1. NaCu4P3 [R-3m]: DFT-LDA DOS near E_F (about ±0.2 eV) 0.429 states/eV per atom
2. ordered In0.25Ga0.75As0.25Sb0.75 [R3m], biaxially strained by -1.5% in the (0001) plane: r2SCAN meta-GGA DOS near E_F (about ±0.2 eV) 0.040 states/eV per atom, energy difference ΔE with respect to the unstrained lattice 4.792 meV per atom, mean biaxial stress (tension positive) -1.824 GPa
3. ScMoV4 [F-43m]: MS2 (remark: doubtful: the average over energy may be far from the value at the Fermi level itself, and can even change the other way) DOS near E_F (about ±0.2 eV) 1.928 states/eV per atom
4. Rh5W3 [Amm2], under an applied pressure of 6 GPa: HSE06 hybrid DFT DOS near E_F (about ±0.2 eV) 0.569 states/eV per atom
5. Pt2LaSrAs2 [P-3m1]: HSE06 hybrid DFT DOS near E_F (about ±0.2 eV) 0.193 states/eV per atom
6. NiZr2Si2 [P4/mbm]: HSE06 hybrid DFT DOS near E_F (about ±0.2 eV) 0.331 states/eV per atom
7. Sc3Te [Cmcm]: rMS-RPBEl DOS near E_F (about ±0.2 eV) 1.140 states/eV per atom
8. Sn2Ni [R-3m], in the unit cell of AuSn2: DFT-LDA DOS near E_F (about ±0.2 eV) 0.523 states/eV per atom
9. Al2Pt6B [Fm-3m], in the unit cell of Rh6Al2B: HSEsol+SOC DOS near E_F (about ±0.2 eV) 0.287 states/eV per atom
10. Cu4ZnAl [C2/m], -1.5% biaxial strain in the (100) plane: DFT (PBEsol) DOS near E_F (about ±0.2 eV) 0.270 states/eV per atom, energy difference ΔE with respect to the unstrained lattice 3.777 meV per atom, mean biaxial stress (tension positive) -2.994 GPa
11. ZnTi2Zr3 [P4/mmm]: r²SCAN+D3(BJ)-ATM DOS near E_F (about ±0.2 eV) 1.321 states/eV per atom
12. rhombohedral CuLaO3, ε_[0001] = -1.2%, uniaxial: AM05 DOS near E_F (about ±0.2 eV) 0.272 states/eV per atom